DFT results

| Crystal | System | Method | Remark | A_iso(²⁹Si) [MHz] | Anisotropic part b of the silicon-29 hyperfine interaction (where A∥ = a + 2b) [MHz] |
|---|---|---|---|---|---|
| Si-I | Li–vacancy defect pair (Li_i–V_Si), charge +1, spin 1, about Cs symmetry, nucleus: Si with 3 Si at 2.31 to 2.35 Å and 1 Li at 2.46 Å, with the most spin, mean of 2 alike | PBEsol on HSE06 geometries | the isotropic part lacks core polarization | -31.2 | -16.7 |
| 4H-SiC | Ti interstitial, 4H polytype, charge 0, spin 1, about Cs symmetry, nucleus: Si with 4 C at 1.79 to 1.99 Å and 1 Ti at 2.22 Å, 2.22 Å from the atom with the most spin, mean of 2 alike | r2SCAN on HSE06 geometries | the ground state is unsure; the isotropic part lacks core polarization | -6.06 | -2.93 |